DFT results

When butanethiol adsorbed on hydroxylated m-HfO$_2$($\bar{1}$11) (2.3 terminal OH/nm², 2.3 bridging OH/nm²) (in-plane cell area 1.31 nm²) is calculated with rev-vdW-DF2//r²SCAN+rVV10 (remark: not checked against measurements), the molecular adsorption energy (negative if bound) is -1.06 eV.
We ran transition-state theory on optB88-vdW//r²SCAN+rVV10 on the reaction [C4H9S]* + HfCl4 → Cl* + [C4H9S]HfCl3 at a full inhibitor layer of butanethiol (bound by BuSH → C4H9S* + ½ H2; 6.1 per nm²) on clean (110) facet of W (1.48 nm² periodic slab, gas held at 10 Pa) (remark: not checked against measurements; from a constrained structure, not a true saddle; the final products' energy is unknown; the top may be a constrained point on the way into the layer; with estimated vibrations) and found that its log10 of the net rate per site in s⁻¹, ignoring competing reactions (150 °C) is -47.2, its log10 of the net rate per site in s⁻¹, ignoring competing reactions (250 °C) is -38.4 and its log10 of the net rate per site in s⁻¹, ignoring competing reactions (350 °C) is -32.4.
We ran r²SCAN+rVV10 on trihydrido(trimethylamine)aluminium adsorbed on a full inhibitor layer of butanethiol (bound by BuSH → C4H9S* + ½ H2; 6.1 per nm²), less one molecule per cell, on clean (111) facet of Cu (in-plane cell area 1.48 nm²) (remark: not checked against measurements; it binds more strongly between the inhibitors) and found that its molecular adsorption energy (negative if bound) is -0.40 eV.
We ran rev-vdW-DF2//r²SCAN+rVV10 on the reaction Ta(NMe2)5 → Ta(NMe2)4* + NMe2* (Ta(NMe2)5 = pentakis(dimethylamido)tantalum) at a full inhibitor layer of aniline (bound by aniline → C6H6N* + ½ H2; 3.9 per nm²) on clean c-TaN(100), distorted (in-plane cell area 1.54 nm²) (remark: not checked against measurements; a structure isn't fully relaxed; from a constrained structure, not a true saddle; its electronic state is in doubt; the ideal slab's distortion is peculiar to this cell) and found that its transition-state energy (relative to the separated reactants) is 6.10 eV, its activation barrier (from the adsorbed state) is 6.70 eV and its shift of the transition-state energy by the inhibitor (inhibited less uninhibited surface, each at its best site) is 8.11 eV.
When the reaction N-H* + HfCl4 → N-HfCl3* + HCl at a full inhibitor layer of phenol (bound by phenol → C6H5O* + H*; 1.7 per nm²) on amorphous Si$_3$N$_4$ surface with 4.3 NH$_2$ nm⁻² and 4.3 NH nm⁻² (in-plane cell area 1.16 nm²) is calculated with HSE06-D3(BJ)//r²SCAN+rVV10 (remark: not checked against measurements; its edge-sharing tetrahedra may be unusually reactive; one patch of a glass that a learned potential made; the slab has a lower form), the transition-state energy (relative to the separated reactants) is -1.62 eV, the activation barrier (from the adsorbed state) is 0.61 eV, the shift of the transition-state energy by the inhibitor (inhibited less uninhibited surface, each at its best site) is -0.12 eV, the reaction energy (from the separated reactants to the adsorbed products) is -2.34 eV and the reaction energy (from the separated reactants to the separated products) is -1.22 eV.
When the reaction AlEt3 → AlEt2* + Et* (AlEt3 = triethylaluminium) at a full inhibitor layer of butanethiol (bound by BuSH → C4H9S* + ½ H2; 5.7 per nm²), less one molecule per cell, on clean (0001) facet of Ru (in-plane cell area 1.57 nm²) is calculated with r²SCAN+rVV10 (remark: not checked against measurements; the top may be a constrained point on the way into the layer), the transition-state energy (relative to the separated reactants) is 0.03 eV.
When tricarbonyl(trimethylenemethane)ruthenium adsorbed on a full inhibitor layer of (dimethylamino)dimethyl(octyl)silane (bound by SiMe2(nOct)(NMe2) → SiC12H28N* + ½ H2; 1.1 per nm²) on TiN (100), bare (1.78 nm² periodic slab, gas held at 10 Pa) is calculated with transition-state theory on optB88-vdW//r²SCAN+rVV10 (remark: not checked against measurements; with estimated vibrations), the log10 of the equilibrium fractional coverage by the intact molecule, ignoring reactions (250 °C) is -8.0.
When H2 adsorbed on a full inhibitor layer of butanoic acid (bound by nPrCOOH → C4H7O* + O* + ½ H2; 3.9 per nm²) on clean (110) facet of Mo (1.54 nm² periodic slab, gas held at 10 Pa) is calculated with transition-state theory on optB88-vdW//r²SCAN+rVV10 (remark: r2SCAN+rVV10 missed its lab check on layers' densities and losses), the log10 of the equilibrium fractional coverage by the intact molecule, ignoring reactions (250 °C) is -12.4.
We ran transition-state theory on optB88-vdW//r²SCAN+rVV10 on the reaction Ru(tmm)(CO)3 → C7H5O3Ru* + H* (by C-H scission, and then H2O leaves to the gas; Ru(tmm)(CO)3 = tricarbonyl(trimethylenemethane)ruthenium) at a full inhibitor layer of aniline (bound by aniline + OH* → C6H6N* + H2O; 3.6 per nm²), less one molecule per cell, on wurtzite-type CoO(0001) surface with a bridging OH coverage of 5.7 nm⁻² (model of the native oxide of Co) (1.40 nm² periodic slab, gas held at 10 Pa) (remark: not checked against measurements; an unconfirmed saddle; this method nearly closes the oxide's gap; with estimated vibrations) and found that its Arrhenius activation energy of the reaction from the adsorbed state (250 °C) is 1.04 eV, its log10 of the rate constant of the reaction from the adsorbed state in s⁻¹ (250 °C) is 1.9 and its log10 of the reaction probability per collision (250 °C) is -9.3.
When bis(1-dimethylamino-2-propoxo)nickel adsorbed on methylated a-SiO$_2$ (SiOCH model) with 2.8 Si-CH$_3$ and 1.4 OH per nm² (in-plane cell area 1.45 nm²) is calculated with ωB97M-V//r²SCAN+rVV10 (remark: not checked against measurements; one patch of a glass that a learned potential made; the slab may have a lower form), the molecular adsorption energy (negative if bound) is -1.37 eV.
When the reaction O-H* + HfCl4 → O-HfCl3* + HCl at a full inhibitor layer of (dimethylamino)trimethylsilane (bound by SiMe3(NMe2) + H* → SiC3H9* + C2H7N; 2.8 per nm²), less one molecule per cell, on hydroxylated (0001) surface of wurtzite ZnO with 5.6 bridging OH groups per nm² (in-plane cell area 1.44 nm²) is calculated with r²SCAN+rVV10 (remark: not checked against measurements; the polar slab has an unscreened field), the reaction energy (from the separated reactants to the separated products) is -2.10 eV.
When the reaction Hf(MeCp)2Me2 → C14H19Hf* + H* (by C-H scission; Hf(MeCp)2Me2 = dimethylbis(methylcyclopentadienyl)hafnium) on amorphous MoO$_3$ with 4.1 OH/nm² (model of the native oxide on Mo) (1.46 nm² periodic slab, gas held at 10 Pa) is calculated with transition-state theory on rev-vdW-DF2//r²SCAN+rVV10 (remark: this method missed its lab check on sticking probabilities; a higher saddle may lie on the way; an unconfirmed saddle; an upper limit; one patch of a glass that a learned potential made; other bonds change too; with estimated vibrations), the log10 of the net rate per site in s⁻¹, ignoring competing reactions (150 °C) is -11.9, the log10 of the net rate per site in s⁻¹, ignoring competing reactions (250 °C) is -10.0, the log10 of the net rate per site in s⁻¹, ignoring competing reactions (350 °C) is -10.2 and the log10 of the net rate per site in s⁻¹, ignoring competing reactions (450 °C) is -10.8.
We ran optB88-vdW//r²SCAN+rVV10 on the reaction [C2H3O2]* + Hf(NMe2)4 → NMe2* + [C2H3O2]Hf(NMe2)3* (Hf(NMe2)4 = tetrakis(dimethylamido)hafnium) at a full inhibitor layer of acetic acid (bound by AcOH → C2H3O2* + ½ H2; 7.2 per nm²) on clean (111) facet of Pt (in-plane cell area 1.67 nm²) (remark: not checked against measurements; a structure isn't fully relaxed; from a constrained structure, not a true saddle) and found that its transition-state energy (relative to the separated reactants) is 2.52 eV and its activation barrier (from the adsorbed state) is 3.25 eV.